First-principles data

Calculations on heavily tin-doped AlSb (F-43m, 1.1×10²¹ dopant atoms/cm³ on 6.25% of the aluminum sites) (periodic array of neutral dopants, at the undoped r2SCAN+rVV10 lattice, no spin-orbit coupling) with HSE06 on r2SCAN geometries (remark: not checked against measurements; its carriers are neither clearly free nor bound) yield a calculated average minority-spin in-gap impurity band energy relative to the VBM of 1.68 eV, a calculated lower edge of the spin-down (minority) in-gap impurity band relative to EV of 1.34 eV, a calculated top of the minority-spin in-gap impurity band relative to the VBM of 1.86 eV, an occupancy of the minority-spin in-gap impurity band of 5 %, a Sn site-projected character of the minority-spin impurity band (IB) within the bandgap of 17 % and a weight on the first coordination shell of Sn of the minority-spin impurity band (IB) within the bandgap of 35 %.
Calculations on AlSb (F-43m) with O on 3.12% of the Sb sites (5.4×10²⁰ cm⁻³) (periodic array of neutral dopants, at the undoped r2SCAN+rVV10 lattice, site symmetry 3m, no spin-orbit coupling) with HSE06 on r2SCAN geometries (remark: not checked against measurements) yield a calculated average minority-spin in-gap impurity band energy relative to the VBM of 1.25 eV, a calculated lower edge of the spin-down (minority) in-gap impurity band relative to EV of 0.81 eV, a calculated top of the minority-spin in-gap impurity band relative to the VBM of 1.35 eV, an occupancy of the minority-spin in-gap impurity band of 0.0 %, an O site-projected character of the minority-spin impurity band (IB) within the bandgap of 7 % and a weight on the first coordination shell of O of the minority-spin impurity band (IB) within the bandgap of 24 %.